Na3SbSeS3 (space group R3m), -2.25% biaxial strain in the (0001) plane, other dimensions held by r²SCAN -> direction-averaged hole mass mh (harmonic mean) 0.892 m0, strain energy Es 4.398 meV/atom, average in-plane stress (tensile positive) -1.383 GPa
Pb5Se2Te3 (space group C2/m) by r²SCAN (remark: doubtful) -> direction-averaged hole mass mh (harmonic mean) 0.114 m0
MgMn2O4 (space group Fddd) by WC -> direction-averaged hole mass mh (harmonic mean) 3.545 m0, largest on-site spin moment 3.576 μB
PbSe (space group P63/mmc) by LDA -> direction-averaged hole mass mh (harmonic mean) 0.209 m0 [measured: PbSe (Fm-3m): hole mass 0.34 m_e (weighted average)]
W3MoSe6Te2 (space group Pmm2), +3.6% shear strain between [010] and [001] by optB88-vdW -> direction-averaged hole mass mh (harmonic mean) 1.003 m0
Y6TaNbO14 (space group C2/m), under biaxial strain of +1.5% in the (010) plane, other dimensions fixed by r²SCAN -> direction-averaged hole mass mh (harmonic mean) 1.728 m0
Ga3PAs2 (space group Imm2) by PBE+D4 -> direction-averaged hole mass mh (harmonic mean) 0.085 m0
In4Se3S (space group Cm) by LDA -> direction-averaged hole mass mh (harmonic mean) 0.118 m0